Calculated properties

Ag2AuCu5 (space group Cmmm) by DFT-r2SCAN → length of lattice vector a 7.416 Å, b 7.717 Å, unit cell dimension c 3.850 Å, crystallographic density D_x 11.01 g/cc, nearest-neighbor distance averaged over all atoms 2.636 Å
Rb2BaZn2S4 (space group P1, #1) by DFT-PBEsol → relative energy E_rel (reference: C2/m ordering) 26.93 meV per atom
CaPd5AlGa (space group Cmcm, #63) by PET-OMAD-S (machine-learned potential) → bulk modulus 125 GPa
C17H15NO4 (space group P1, #1), +2% (001) biaxial strain, out-of-plane dimension fixed by r2SCAN+D3(BJ) → mean in-plane normal stress in the tension-positive convention 0.415 GPa
FePtNi4 (space group Cmmm) by SevenNet-0 (machine-learned potential) → G_H 56.50 GPa, isotropic Young's modulus in the Voigt–Reuss–Hill (VRH) scheme 154.5 GPa, Poisson's ratio from the Hill-averaged bulk and shear moduli 0.367, longitudinal sound speed in the polycrystalline material 4.862 km s⁻¹, polycrystalline shear wave velocity 2.225 km s⁻¹, elastic Debye temperature θ_D 328.1 K
S8O (space group Pca21, #29) by GW (G0W0 from r2SCAN) → calculated minimum vertical band gap 3.964 eV
Mn2NiGa3 (space group P4/mmm, #123) by MACE-MPA-0 (machine-learned potential) → bulk modulus 128 GPa
SnPt3S4Se4 (space group P3m1, #156), at 1 gigapascals by rev-vdW-DF2 → cell volume per atom 20.1 Å³/atom
Pt2AuAl (space group P4/mmm, #123) by DFT-r2SCAN → lowest zone-centre optic mode frequency (negative when imaginary) 62.37 cm^-1
Si6C5Sn (space group P3m1, #156) by rev-vdW-DF2 → density of states within about 0.4 eV of the Fermi energy 0.242 states/eV per atom
Na6CdSn2 (space group C2/m), at 2 GPa by DFT (LDA) → cell volume per atom 24.4 Å³/atom
LiOsP2O6 (space group R3m, #160) by TASK → total magnetic moment per atom 0.30 μB/atom
Hf2MoPt (space group P4/mmm) by optB88-vdW (remark: without LO-TO splitting) → highest-frequency Γ mode without LO–TO splitting 194 cm^-1
MoGa (space group Pnma, #62) by DFT-PBEsol → cell volume per atom 15.0 Å³/atom
Sr3Ge2O7 (space group I4/mmm, #139) by SevenNet-0 (machine-learned potential) → elastic Debye temperature θ_D 515.3 K
YZrTiNi9 (space group R3m, #160), +2% (0001) biaxial strain, out-of-plane dimension fixed by HISS → density of states within about 0.4 eV of the Fermi energy 0.596 states/eV per atom